hybrid DFT (HSE06) predicts that a N-for-O substitution complexed with a F-for-O substitution in hexagonal La₂O₃ (charge -1, spin 1/2, on the O site with 6 La at a mean 2.73 Å and the O site with 4 La at a mean 2.39 Å, about Cs symmetry, nucleus: La with 7 O at 2.31 to 2.77 Å, 3.96 Å from the atom with the most spin) (remark: hardly checked against measurements for such a metal; this charge is never the stable one; the defect's images may have set the spin's place; the orbital term is left out, and may be large; the isotropic part lacks core polarization) has a ¹³⁹La Fermi contact hyperfine coupling of 15.9 MHz and a lanthanum-139 axial hyperfine parameter b (with A∥ = a + 2b) of 0.39 MHz.